According to transition-state theory on ωB97M-V//r2SCAN+rVV10, the reaction Si3H8(g) + H* → Si2H5* + SiH4(g) (exchange with a surface group; the molecule's Si atom gives one of its own H atoms to the leaving group, and takes the surface's) at a surface Si atom on H/Si(001)-(2×1) (slab model with a 2.36 nm² lateral cell) (remark: not checked against measurements) has a log10 of the reaction rate per free site in s⁻¹ from the gas at 1 Torr and 400 °C of -7.2, a log10 of the reaction rate per free site in s⁻¹ from the gas at 1 Torr and 600 °C of -5.2, a log10 of the reaction rate per free site in s⁻¹ from the gas at 1 Torr and 800 °C of -3.9, a log10 of the reaction rate per free site in s⁻¹ from the gas at 1 Torr and 1000 °C of -3.0, a log10 k (s⁻¹) for barrier crossing from the adsorbed state, 400 °C of 0.5 and a log10 k (s⁻¹) for barrier crossing from the adsorbed state, 600 °C of 3.3.
At the DFT-HSE06 level, lithium replacing tin in rutile stannic oxide in P42/mnm, #136 shows an emission bandwidth at 300 K for hole capture by a center of charge -2 of 0.53 eV.
According to LC-ωPBE-D3(BJ)/SMD//B3LYP-D4, the reaction [Al(OH)3–NH2]⁻(aq) + H3PO4(aq) (Al–N cleavage, cluster model of AlN in alkali) (explicit solvation by 3 further H2O, 1 mol dm⁻³ etchant, mechanism in which the metal first coordinates the new ligand) (remark: this method missed its lab check; includes the metal's uptake of water; the metal may hold too few waters) has a ΔG of the reactant complex vs. separated reactants (25 °C) of -96.5 kJ mol⁻¹, a ΔG‡(TS1) vs. separated reactants (Al–O formation, 25 °C) of -85.0 kJ mol⁻¹, a ΔG(separated reactants → intermediate) at 25 °C, with the bond still intact and a new ligand other than water on the metal of -117.3 kJ mol⁻¹, a Gibbs free energy of TS2 (Al–N bond cleavage) relative to the separated reactants at 25 °C of -92.0 kJ mol⁻¹ and a product-complex free energy at 25 °C, referenced to the free reactants of -139.0 kJ mol⁻¹.
According to DFT-PBEsol, a rutile TiO2 supercell (12 formula units) containing 1 oxygen vacancy and 2 Lu substituting for Ti (lowest-energy config. found, stress = 0, SG Pm, ideal rutile axes a ≤ b) (remark: not checked against measurements; the rutile cell can't hold a distortion that may lower it) has a lattice parameter a of 4.666 Å, a b-axis length of 4.666 Å, a c of 3.050 Å, a unit-cell volume per formula unit (V/Z) of 33.14 Å^3 and a largest departure of a unit-cell angle from 90° of 3.6 deg.
According to DFT-r2SCAN, an O atom (bonded to 1 Ga and 2 Zn; 3.91 Å from the defect) at an O vacancy (charge +2; the missing O was bonded to 1 In, 1 Ga and 1 Zn; nearest metals Zn at 2.3 Å, Zn at 2.8 Å, Ga at 3.0 Å, Ga at 3.0 Å and In at 3.2 Å) in InGaZnO4 (amorphous, quench rate = 3 K/ps) (remark: such values missed their lab check; a learned potential made the glass) has a nuclear quadrupole coupling constant C_Q of ¹⁷O of 4.05 MHz and a quadrupolar asymmetry parameter ηQ of 0.31.
At the detailed balance with unit sticking on rev-vdW-DF2 level, CH3CCH on Al/Rh-terminated RhAl(110) (remark: this method missed its lab check on binding energies) shows a log10 of the rate constant for desorption in s⁻¹ at 200 °C of -6.6, a log10 of the rate constant for desorption in s⁻¹ at 300 °C of -2.4 and a log10 of the rate constant for desorption in s⁻¹ at 400 °C of 0.5.
According to harmonic transition-state theory on RPBE//rev-vdW-DF2, the reaction Ir(C2H4)2(Cp)* + H* → Ir(C2H4)2* + CpH* on Si-terminated IrSi(011) (axes b < a < c) (remark: an adsorbed state has a lower form, perhaps behind a barrier; the path may rise further; only an estimate, as no saddle converged) has a log₁₀(k1/s⁻¹), forward step, per site with θ = 1 for each adsorbed reactant, T = 200 °C of 0.0, a log₁₀(k1/s⁻¹), forward step, per site with θ = 1 for each adsorbed reactant, T = 300 °C of 2.5 and a log₁₀(k1/s⁻¹), forward step, per site with θ = 1 for each adsorbed reactant, T = 400 °C of 4.2.
At the DFT-PBEsol level, cobalt disilicide(153) surface (CaF₂ structure, non-reconstructed, cut off-axis from (111), complete Si–Co–Si sandwich atop each terrace, step-edge termination with the third lowest PBEsol energy midway between the Si-rich and Co-rich limits, fewest neighbors on Co (4), 1 fewer Si per edge repeat than bulk and terraces account for) (remark: not checked against measurements) shows an E_surf (chemical potentials midway between the pure elements' limits) of 2.40 J/m2.
According to optB88-vdW//PBE0-D3(BJ), the gas-phase reaction Al(acac)I2 → Al(CH3)I2 + CH3C(O)CHCO (acac: acetylacetonate) (remark: the same calculation in ωB97M-V missed its lab check on main-group barriers; the saddle lies below the separated products; a bond opens before this saddle, over an unknown barrier) has an activation enthalpy of an individual reaction step at 298 K of 258.0 kJ mol⁻¹.
At the PBE0-D3(BJ)//ωB97X-D3(BJ) level, the gas-phase dissociative electron attachment e⁻ + TiCp(NMe2) → TiCp + NMe2⁻ (remark: not checked against measurements; a ground state's spin is unsure) shows a reaction threshold energy from thermochemistry at 0 K of 3.17 eV.
According to B3LYP-D4/C-PCM with no outer waters, aqueous-phase [Sn(C6H6O7)(OH)2(H2O)2] (distorted octahedral, singlet, ligand bound by 1 alcohol O and 1 carboxyl O, protonated at carboxyl O ×2; ligand, in any protonation state: citrate) has a highest harmonic frequency of 3780 cm-1.
At the r2SCAN+rVV10//rev-vdW-DF2 level, the reaction MoOCl4(g) + 5 SiH4(g) → MoSi2(s) + 2 SiCl2(g) + SiO(g) + 10 H2(g) (remark: this method missed its lab check, putting depositions too far uphill) shows a ZPE-uncorrected reaction energy (electronic energies only) of 0.77 eV, a reaction free energy at 200 °C with each gas at 1 bar of -3.62 eV, a reaction free energy at 300 °C with each gas at 1 bar of -4.45 eV and a reaction free energy at 400 °C with each gas at 1 bar of -5.29 eV.